First-principles data

Calculations on Co4RhPt3 (C2/m) with r²SCAN yield a magnetic moment per atom of 1.21 Bohr magnetons per atom.